ωB97X-D3(BJ) predicts that gaseous SnH3(SiH3) (name: trihydrido(silyl)tin) has a center-to-ligand Sn-H separation of 1.702 Å, a d(Sn–Si) of 2.533 Å, a H–Sn–H interatomic angle of 108 ° and an angle subtended at Sn by H and Si of 111 °. binary-encounter-Bethe (BEB) theory on Hartree-Fock orbitals with an ωB97M-V threshold predicts that gaseous Ge(OH) (name: hydroxogermanium) (remark: not checked against measurements) has a total ionization cross section at an incident electron energy of 50 eV of 5.50 Å², a total ionization cross section at an incident electron energy of 70 eV of 5.58 Å², a total ionization cross section at an incident electron energy of 100 eV of 5.28 Å², a total ionization cross section at an incident electron energy of 200 eV of 4.07 Å², a total ionization cross section at an incident electron energy of 500 eV of 2.35 Å² and a total ionization cross section at an incident electron energy of 1000 eV of 1.42 Å². r²SCAN+rVV10 gives Sn(NMe2)4 adsorbed on bare Si0.5Ge0.5(100), with buckled dimers (p(2×2)) (coverage 0.82 × 10¹⁴ cm⁻², molecular state) (remark: one random arrangement of the alloy; at best metastable, as a reacted form is lower in r2SCAN+rVV10) a d$_{min}$(N_ads-Si_surf) of 1.95 Å, a maximum change in Sn–N bond length upon adsorption of 0.243 Å, a maximum change in C–N bond length upon adsorption of 0.047 Å and a maximum change in C–H bond length upon adsorption of -0.011 Å. LAK on r²SCAN geometries gives an O atom (bonded to 2 In and 2 Zn; 3.59 Å from the defect) at an O vacancy holding one H (charge +1; as H on metal; the missing O was bonded to 1 In and 3 Zn; nearest metals Zn at 1.9 Å, Zn at 2.3 Å, In at 2.6 Å, Zn at 2.9 Å and Ga at 3.2 Å) in a-InGaZnO$_{4}$ model prepared by cooling at 270 K/ps (remark: such values missed their lab check; a learned potential made the glass; includes a lasting rearrangement of the glass) a ¹⁷O C_Q of -1.82 MHz. ωB97M-V//ωB97X-D3(BJ) predicts that the gas-phase ion-pair formation e⁻ + Ir(EtCp)(C2H4) → Ir(EtCp)⁻ + C2H4⁺ + e⁻ (remark: not checked against measurements) has a thermodynamic energy threshold E$_{thr}$ at 0 K of 12.11 eV. r²SCAN+rVV10//rev-vdW-DF2 gives CoH(PF$_{3}$)$_{2}$(a) → Co(PF$_{3}$)$_{2}$(a) + H(a) on CoSi(100)-Co/Si (remark: the same calculation in rev-vdW-DF2 missed its lab check; the slab's lower magnetic state isn't used) a reaction barrier measured from the adsorbed reactant of 0.49 eV. DLPNO-CCSD(T)/CBS//B3LYP-D4 plus ωB97M-V/SMD solvation gives the reaction NH$_{3}$ + Si(OH)$_{2}$(GeH$_{3}$)$_{2}$ → Si(OH)$_{2}$(NH$_{2}$)(GeH$_{3}$) + GeH$_{4}$ in aqueous solution (1 M undissociated species in pure water, implicit solvent only) (remark: checked against only a few measurements) a free-energy change ΔG from reactants to products at 25 °C of -60.5 kJ/mol. RPBE//rev-vdW-DF2 predicts that Ni(CO)$_{2}$* → Ni(CO)* + CO* on Ni-terminated δ-Ni$_{2}$Si(100) (lattice parameters b < a < c) (remark: this method puts whole depositions too far uphill) has a ΔE$_{rxn}$ (species adsorbed separately) of -0.48 eV. rev-vdW-DF2//r²SCAN+rVV10 gives the reaction Hf(CH3)* + 3 F* → HfF3(CH3)(g) at the added Hf atom (originally bonded to 6 F) on HfF$_{4}$(100) plus one HfF$_{4}$ unit (surface unit cell of 1.52 nm²) (remark: not checked against measurements) an energy cost of releasing the etch product from the surface into the gas phase of 1.27 eV. r²SCAN+rVV10 gives the etch step Cl2(g) → Cl (on 1 Ir) + Cl (on 3 Ir) (Cl2 breaking its Cl-Cl bond) on bare Ir(111) surface (surface unit cell of 1.02 nm²) (remark: not checked against measurements; no saddle was found) a transition-state energy relative to the initial state of the path of 0.00 eV. optB88-vdW//rev-vdW-DF2 predicts that the reaction dmbd* + O* → CH3C(CH)C(CH2)CH3* + OH* on Ru(0001) (dmbd: 2,3-dimethylbutadiene) (remark: not checked against measurements) has a ΔE$_{rxn}$ (species adsorbed separately) of 0.32 eV. scalar-relativistic Hartree-Fock predicts that the C + Nb system (two neutral atoms in free space) (pair energy minus the sum of the isolated-atom energies, lowest state found) (remark: not checked against measurements) has a potential energy of interaction with the atoms 0.125 Å apart of 11351.2 eV, a potential energy of interaction with the atoms 0.15 Å apart of 8196.3 eV, a potential energy of interaction with the atoms 0.2 Å apart of 4800.5 eV, a potential energy of interaction with the atoms 0.25 Å apart of 3113.1 eV, a potential energy of interaction with the atoms 0.3 Å apart of 2073.4 eV and a potential energy of interaction with the atoms 0.35 Å apart of 1416.6 eV. rev-vdW-DF2 gives the reaction CNH2* → NH2* + C* on Si-terminated NiSi2(111) (remark: this method missed its lab check) a reaction barrier measured from the adsorbed reactant of 0.95 eV. HISS + transition-state theory with a kT/h prefactor predicts that V_O near the a-La$_{2}$O$_{3}$/a-SiO$_{2}$ interface (6.1 Å into the amorphous La2O3 from interface 1, total charge +1, reaction: H in the O vacancy → the vacancy + H on a nearby anion) (remark: one path at one site in one model; may include a change elsewhere in the stack; a lower spin state wasn't relaxed; not checked against measurements) has a common logarithm of the forward rate coefficient in s⁻¹, with zero-point correction, at 125 °C of -18.9, a common logarithm of the forward rate coefficient in s⁻¹, with zero-point correction, at 400 °C of -5.7, a log10(k$_{rev}$/s⁻¹) with zero-point energy correction at 125 °C of 4.0 and a log10(k$_{rev}$/s⁻¹) with zero-point energy correction at 400 °C of 7.9. RPBE//r²SCAN+rVV10 gives the reaction Mo(MeCp)(CO)2(NO) → Mo(MeCp)(CO)(NO)* + CO* (Mo(MeCp)(CO)2(NO) = dicarbonyl(methylcyclopentadienyl)(nitrosyl)molybdenum) on bare Cu(111) surface (0.88 nm² surface unit cell) (remark: not checked against measurements) a reaction energy with the products still adsorbed, referenced to the separated reactants of 0.69 eV. r²SCAN+rVV10 predicts that a B atom (bonded to 3 Cl, and to O of the surface) of intact adsorbed BCl3 on α-cristobalite SiO$_{2}$(101) surface with 2.4 OSi(CH3)3 and 2.4 OH groups per nm² (at a coverage of 0.61/nm²) (remark: one of several forms of this termination; at best metastable, as a reacted form is lower) has a minimum B–Cl bond length of 1.82 Å, a length of the longest boron–chlorine bond of 1.83 Å, a r(B_ads–O_surf) of 1.61 Å and a perpendicular height above the outermost heavy atom of the adsorbate-free substrate of -2.0 Å. HSE06 ΔSCF gives a Si atom (bonded to 1 O at 1.68 Å and 3 Si at 2.33 to 2.58 Å; 1.4 Å from the defect's centre; 0.7 Å into the Si from the interface) at an O vacancy (charge 0; 0.3 Å into the Si from the interface) in a stack of (001)Si/SiO$_{2}$ structure (remark: atoms' shifts narrowly missed their lab check; one small model of the interface; the frozen core made Si's shifts 12% too large in test molecules) a ΔBE (Si 2p, same atom, with defect minus without) of -0.67 eV. transition-state theory on CCSD(T)//PBE0-D3(BJ) predicts that the gas-phase reaction SiHMe(OEt)2 → SiH2Me(OEt) + MeCHO (remark: not checked against measurements) has a common logarithm of the unimolecular rate coefficient in the high-pressure limit (s⁻¹), 200 °C of -19.0, a common logarithm of the unimolecular rate coefficient in the high-pressure limit (s⁻¹), 300 °C of -13.4 and a common logarithm of the unimolecular rate coefficient in the high-pressure limit (s⁻¹), 400 °C of -9.4. r²SCAN+rVV10 gives octafluorocyclobutane adsorbed on hydroxylated wurtzite ZnO(10-10), with 3.0 terminal OH, 3.0 bridging OH and 3.0 H2O per nm² (coverage 0.75 per nm², intact) (remark: not checked against measurements) an adsorption energy (negative if bound) of -0.56 eV. r²SCAN+rVV10 gives CoCp(CO)2 adsorbed on bare Rh(111) (coverage 1.01 × 10¹⁴ cm⁻², molecular state) (remark: at best metastable, as a reacted form is lower in r2SCAN+rVV10) a net Bader charge of the adsorbate of -0.11 e and an adsorbate-induced work-function shift, Δφ of -0.70 eV. RPBE ΔSCF on r²SCAN+rVV10 geometries predicts that a Zn atom (bonded to 2 C, and to 2 Al of the surface) of intact adsorbed ZnMe2 on pristine NiAl (110) facet (at a coverage of 1.08/nm²) (remark: not checked against measurements; at best metastable, as a reacted form is lower) has a core-level Zn 2p3/2 binding-energy shift (relative to Zn bonded to 2 C in gaseous ZnMe2, after adding the adsorbate-free surface's work function) of -2.73 eV. GGA-PBEsol predicts that Ta hopping between interstitial positions in polar orthorhombic HfO$_{2}$ (space group Pca2$_{1}$, #29) (path: the lowest for long-range travel along one line, charge +2) (remark: depends on the cell's size; a rival form or path lies close; not checked against measurements) has a pressure derivative of the migration barrier, dE_m/dP of 3.1 Å^3. ωB97M-V without VV10//ωB97X-D3(BJ) predicts that gaseous SiF2(NEtMe) (name: (ethylmethylamido)difluorosilicon) has an electric dipole moment of 2.89 D. PBEsol on r²SCAN+rVV10 geometries predicts that a (100) superlattice of rutile TiO2 and HfO2 (2 and 1 cation planes in turn, stress-free, space group Pnn2, the ideal rutile cell's axes) (remark: this method missed its lab check; the rutile cell can't hold a distortion that may lower it) has a clamped-ion permittivity ε$_{∞}$,a of 6.18, an optical dielectric constant along the b axis of 6.26 and a c-axis electronic dielectric constant of 6.82.